First-principles data

- TaNbRu2 (space group No. 123): GGA-PBEsol density of states within about 0.2 eV of the Fermi level 0.874 states/eV per atom
- hcp metallic silver: MS2 density of states within about 0.2 eV of the Fermi level 0.297 states/eV per atom
- HfRu, thin (110)-oriented layer, approx. thickness 9 Å, Ti instead of the outermost Hf: GGA-PBEsol density of states within about 0.2 eV of the Fermi level 0.731 states/eV per atom
- PdAu (space group R-3m), (11-20) surface, 10.1 Å film: GGA-PBE (remark: doubtful) density of states within about 0.2 eV of the Fermi level 0.815 states/eV per atom
- lanthanum diantimonide (LaSb2) (space group No. 64), (110) face, 9.0 Å thick: GGA-PBEsol (remark: doubtful) density of states within about 0.2 eV of the Fermi level 0.420 states/eV per atom
- (110) TiRu2Al surface (space group No. 123), 8.5 Å thick: GGA-PBE density of states within about 0.2 eV of the Fermi level 0.675 states/eV per atom
- manganese selenophosphate (MnPSe3) (space group No. 148), two-dimensional crystal, 2 ML: RPBE (remark: not the ground state) density of states within about 0.2 eV of the Fermi level 0.378 states/eV per atom, spin polarisation near the Fermi level 43.67 %, largest spin moment on one atom 4.026 μB
- Fe2PCl (space group No. 99): r2SCAN+rVV10 (remark: doubtful) density of states within about 0.2 eV of the Fermi level 0.602 states/eV per atom, mean Fermi velocity 2.746 10⁵ m/s
- CrFeTe2 (space group P-3m1), (11-20) surface, 6.0 Å film: RPBE density of states within about 0.2 eV of the Fermi level 0.881 states/eV per atom, spin polarisation near the Fermi level -38.53 %, largest spin moment on one atom 2.983 μB
- W2SeTe3 (space group No. 6), two-dimensional crystal, 2 ML: vdW-DF-cx (remark: doubtful) density of states within about 0.2 eV of the Fermi level 0.173 states/eV per atom
- (111) face-centered cubic palladium surface, 9.0 Å thick: GGA-PBEsol density of states within about 0.2 eV of the Fermi level 2.192 states/eV per atom
- (010) CoNiAlAs surface (space group No. 26), 5.7 Å thick: LDA density of states within about 0.2 eV of the Fermi level 0.682 states/eV per atom
- titanium (Ti), thin (001)-oriented layer, slab thickness of about 12 Å: r²SCAN density of states within about 0.2 eV of the Fermi level 2.011 states/eV per atom
- AgNiSn2 (space group P-3m1), (10-10) surface, 14.3 Å film: LDA (remark: doubtful: the k-mesh, or the interpolation on it, may be too coarse) density of states within about 0.2 eV of the Fermi level 0.565 states/eV per atom
- bcc Fe (space group Im-3m), (111) surface, 10.6 Å film: WC density of states within about 0.2 eV of the Fermi level 1.184 states/eV per atom, spin polarisation near the Fermi level 13.85 %, largest spin moment on one atom 2.772 μB
- (100) CeFeSi surface (space group No. 129), 6.1 Å thick: GGA-PBE density of states within about 0.2 eV of the Fermi level 1.383 states/eV per atom, largest spin moment on one atom 0.275 μB
- (001) NbIrSi surface (space group No. 62), 14.5 Å thick: GGA-PBEsol density of states within about 0.2 eV of the Fermi level 0.649 states/eV per atom
- CoAuInBi (space group No. 31): LDA density of states within about 0.2 eV of the Fermi level 0.606 states/eV per atom
- (110) TiVC2 surface (space group No. 123), 4.2 Å thick: GGA-PBEsol density of states within about 0.2 eV of the Fermi level 0.428 states/eV per atom
- rock-salt TaC (space group Fm-3m), (110) surface, 11.0 Å film: vdW-DF-C09 density of states within about 0.2 eV of the Fermi level 0.358 states/eV per atom
- (0001) hexagonal close-packed elemental ruthenium surface, 8.6 Å thick: GGA-PBEsol density of states within about 0.2 eV of the Fermi level 1.243 states/eV per atom
- Ti2NbN3 (space group C2/m), (100) surface, 6.5 Å film: GGA-PBEsol density of states within about 0.2 eV of the Fermi level 0.424 states/eV per atom
- (111) L12 TiPt3 surface (space group No. 221), 13.5 Å thick: r2SCAN+SOC density of states within about 0.2 eV of the Fermi level 0.402 states/eV per atom
- (010) TiVSi4 surface (space group No. 11), 5.3 Å thick: LDA density of states within about 0.2 eV of the Fermi level 0.591 states/eV per atom
- Ti3CN2 (space group P-3m1), (10-10) surface, 10.4 Å film: GGA-PBEsol density of states within about 0.2 eV of the Fermi level 0.392 states/eV per atom
- (100) orthorhombic platinum monogermanide surface, 8.6 Å thick: r²SCAN (remark: doubtful) density of states within about 0.2 eV of the Fermi level 0.379 states/eV per atom
- Ga2Se2Te (space group No. 166): rev-vdW-DF2 density of states within about 0.2 eV of the Fermi level 0.302 states/eV per atom
- Hg2PBr (space group R3m), sheet, 2 layers: LDA density of states within about 0.2 eV of the Fermi level 0.121 states/eV per atom
- (100) rutile rhodium(IV) oxide surface, 6.7 Å thick: LDA density of states within about 0.2 eV of the Fermi level 0.912 states/eV per atom
- (100) WMoSi4 surface (space group No. 12), 3.9 Å thick: RPBE density of states within about 0.2 eV of the Fermi level 1.104 states/eV per atom
- (10-10) NiAs-type SnCu surface (space group No. 194), 3.6 Å thick: PBE+D3(BJ) (remark: doubtful) density of states within about 0.2 eV of the Fermi level 0.605 states/eV per atom
- Ag3Cd (space group P63/mmc), (0001) surface, 7.2 Å film: revPBE (remark: doubtful) density of states within about 0.2 eV of the Fermi level 0.265 states/eV per atom